Be4TeSe3 [P-43m] by PET-MAD-S 1.6 (machine-learned potential) -> ΔH_mix relative to BeTe (F4̄3m) and BeSe (F4̄3m) 32.09 meV atom⁻¹
Be4Te3Se [P-43m] by PBEsol+D3 (remark: doubtful: it includes the strain energy of another functional's geometry) -> ΔH_mix relative to BeTe (F4̄3m) and BeSe (F4̄3m) 23.15 meV atom⁻¹